## WC-type NbN in P-6m2, (11-20) surface, 7.3 Å film
DFT-PBEsol results
mean NN distance: 2.131 Å
z_max − z_min of the slab's atomic positions: 5.683 Å
shortest interatomic distance: 2.043 Å

## WMoGe₂Si₂ in C2/m, monoclinic, (100)-oriented surface, film thickness 8.0 Å
DFT-PBEsol results
mean NN distance: 2.575 Å
z_max − z_min of the slab's atomic positions: 6.775 Å
shortest interatomic distance: 2.512 Å

## Ga₆Te₃SeS₂, 2D form
DFT-r2SCAN results
mean NN distance: 2.478 Å
thickness between the outermost atoms: 4.879 Å
cell length a: 6.717 Å
average distance between Se and its 3 nearest neighbours: 2.534 Å
average distance between S and its 3 nearest neighbours: 2.409 Å

## Ca₂SbCl in P3m1, trigonal, (112̄0)-oriented surface, film thickness 6.9 Å
DFT-PBEsol results
mean NN distance: 2.798 Å
z_max − z_min of the slab's atomic positions: 4.947 Å
shortest interatomic distance: 2.669 Å

## Ni2GeSi in P21/m, (001) surface, 17.3 Å film
DFT-PBE results
mean NN distance: 2.313 Å
z_max − z_min of the slab's atomic positions: 16.22 Å
shortest interatomic distance: 2.270 Å

## indium(II) sulfide in C2/m, monoclinic, 2D form, 3 monolayers
PBE+D3(BJ) results
mean NN distance: 2.559 Å
thickness between the outermost atoms: 11.47 Å
average spacing between neighboring layers: 4.232 Å

## LiCoOSe in R3m, (11-20) surface, 4.7 Å film
DFT-PBEsol results
mean NN distance: 1.962 Å
z_max − z_min of the slab's atomic positions: 3.371 Å
shortest interatomic distance: 1.812 Å

## MgZnPI in P3m1, trigonal, (112̄0)-oriented surface, film thickness 4.3 Å
DFT-PBEsol results
mean NN distance: 2.372 Å
z_max − z_min of the slab's atomic positions: 2.938 Å
shortest interatomic distance: 2.197 Å